First-principles data

Task: estimate the DFT-PBEsol result for a neutral P vacancy in Mo2AsP (P-6m2) (36-atom cell).
Answer: density of states within about 0.4 eV of the Fermi energy 0.544 states/eV per atom

Task: estimate the DFT-r2SCAN result for an iridium dopant on a platinum site (Ir_Pt) (4-fold site) in tetragonal Al₄Ca₂PdPt₃ (#115) (substitution level 1/12).
Answer: density of states within about 0.4 eV of the Fermi energy 0.464 states/eV per atom

Q: What does DFT-HSE06 give for B20 MnSi (P213)?
A: The density of states within about 0.4 eV of the Fermi energy is 0.245 states/eV per atom, the spin polarization ratio near the Fermi energy is -21.90 % and the maximum local spin moment is 2.536 Bohr magnetons.
In the lab, it shows an ordered moment of 0.4 μB (B20, for Mn, approximate, helical ordered state).

Q: What does SOGGA give for a neutral vacant carbon site (Vac_C) (site 3 of 3) in rhombohedral Al₂C₃Ta₂Ti₃ (#160) (periodic cell with 40 atoms)?
A: The density of states within about 0.4 eV of the Fermi energy is 0.436 states/eV per atom.

Q: What does r2SCAN+rVV10 give for a silver dopant on a platinum site (Ag_Pt) in hexagonal PdPtSn (#189) (substitution level 1/9)?
A: The density of states within about 0.4 eV of the Fermi energy is 0.234 states/eV per atom.

Q: What does DFT-HSE06 give for a tantalum dopant on a calcium site (Ta_Ca) (next to 12 Al, 3 Ca and 1 La) in rhombohedral Al₈Ca₃La (#160) (8.33% Ta doping)?
A: The density of states within about 0.4 eV of the Fermi energy is 0.405 states/eV per atom.

Q: What does DFT-r2SCAN give for cubic Si₃Y₄ (#220) (remark: doubtful: the average over energy may be far from the value at the Fermi level itself, and can even change the other way)?
A: The density of states within about 0.4 eV of the Fermi energy is 0.388 states/eV per atom.

Q: What does DFT-r2SCAN give for the neutral boron interstitial (Bᵢ) in tetragonal AlSiTa₄ (#124) (periodic cell with 24 atoms)?
A: The density of states within about 0.4 eV of the Fermi energy is 0.518 states/eV per atom.